Computed values

At the r2SCAN meta-GGA level, a P interstitial in diamond (carbon) (remark: the guest may have taken a host atom's site; this charge state isn't settled) shows a closest phosphorus–carbon distance, charge state +2 of 1.67 angstrom.
According to HSE06 hybrid DFT, a P interstitial in tetraboron carbide (B4C) (space group Cm, No. 8) (remark: this charge state isn't settled) has a closest phosphorus–carbon distance, charge state +3 of 1.65 angstrom, a closest phosphorus–carbon distance, charge state +2 of 1.82 angstrom, a closest phosphorus–boron distance, charge state 0 of 1.83 angstrom, a closest phosphorus–boron distance, charge state -1 of 1.82 angstrom and a closest phosphorus–boron distance, charge state -3 of 1.81 angstrom.
At the HSE06 hybrid DFT level, P substituting for N in silicon carbodiimide nitride (Si2CN4) (space group Aea2, No. 41) (on the 8b site with 1 C neighbours at a mean 1.21 Å) (remark: this charge state isn't settled) shows a closest phosphorus–carbon distance, charge state -2 of 1.78 angstrom and a Δr(P) from the lattice site, q = -2 of 0.51 angstrom.